According to r²SCAN, SrO [P63/mmc] has a computed band gap of 3.54 eV. In the lab, SrO (phase not stated) shows a band gap of 5.7 eV (indirect, approximate).
At the HSE level, Ag2CdGeS4 [I-4] (ε_biax = +1.5% in the (001) plane) shows a lowest optical phonon at the zone centre (negative if imaginary) of 33.48 cm⁻¹.
At the LAK level, B2NP [I-42d] (remark: doubtful) shows a mean electron mass of 0.40 electron masses.
According to HSE, ZrZnIn2 [P4/mmm] has an energy of formation of -0.35 eV per atom.
According to PET-MAD-S 1.6 (machine-learned potential), In2GaAsBi2 [Imm2] (remark: without LO-TO splitting) has a top optical phonon of 212 cm⁻¹.
According to HSE, Sc2Pb [P63/mmc] has a density of states within about 0.2 eV of the Fermi level of 1.177 states/eV per atom.
According to r²SCAN, K2InF5 (potassium indium fluoride) [P4/mmm] has a volume of 19.4 Å³ per atom.
At the MS-PBEl level, RbHS [Cmcm] (pressure: 4.5 GPa) shows a computed smallest direct gap of 4.144 eV.
According to HSE, LiRhF4 (lithium rhodium fluoride) [Cmmm] (uniaxial [010] strain of +2.4%, laterally clamped) has a computed smallest direct gap of 3.974 eV, an energy relative to the unstrained cell of 0.589 meV/atom and a uniaxial stress, positive in tension of 0.601 GPa.
According to PBEsol+SOC, Ti3TaGe2 [P-3m1] has a density of states within about 0.2 eV of the Fermi level of 0.641 states/eV per atom.
According to DD-r²SCANH, TiSi3C4 [Amm2] has a computed smallest direct gap of 2.555 eV.
At the WC level, TaCo2Ni intermetallic [P4/mmm] (remark: doubtful: it includes the strain energy of another functional's geometry) shows an energy of formation of -0.32 eV per atom.